formula  space group  case  functional  remark  result  experiment
MnFe2Pd  P4mm, no. 99  -  r²SCAN  the magnetic order is undecided  net magnetic moment μ 0.00 μ_B/atom  -
HgZn2Te3  Cc  -  r²SCAN+rVV10  -  crystal density 6.57 g/cc; energy above the convex hull of competing phases 4 meV per atom; crystal binding energy relative to isolated atoms 2.34 eV/atom  -
YBiSe3  P2_1/m, no. 11  no spin  r²SCAN+rVV10  -  crystal density 6.57 g/cc; crystal binding energy relative to isolated atoms 4.25 eV/atom  -
ZnTa2O5  Pmmm, no. 47  -  r²SCAN  -  net magnetic moment μ 0.00 μ_B/atom  -
Nb6WBi(110) slab  I4/mmm, no. 139  -  r²SCAN  -  E_vac − EF 3.94 eV  -
CeScCdH7  Pm  -  r²SCAN+rVV10  -  ΔHf -0.37 eV/atom  -
Sc3Ni20P6  Fm-3m, no. 225  -  r²SCAN  -  rigidity modulus 72 GPa; elastic modulus 192 GPa  -
BaGeP3  Cmcm, no. 63  -  r²SCAN  -  cell volume per atom 26.5 A^3/atom  -
PO2  Cm, no. 8  -  r²SCAN+rVV10  -  crystal density 2.81 g/cc; crystal binding energy relative to isolated atoms 5.06 eV/atom  PO2 (phase not stated): density = 2.54 g/cm³ (294 K, orthorhombic)
Ca2Y2O5  P-3, no. 147  -  r²SCAN  -  crystal density 4.29 g/cc; energy above the convex hull of competing phases 84 meV per atom; crystal binding energy relative to isolated atoms 6.45 eV/atom  -
AgCuAl2S4  Pc, no. 7  -  HSE06  -  calculated minimum direct energy gap 3.19 eV  -
Cu3GaO3  Amm2, no. 38  no spin  r²SCAN+U  -  cell volume per atom 10.5 A^3/atom  -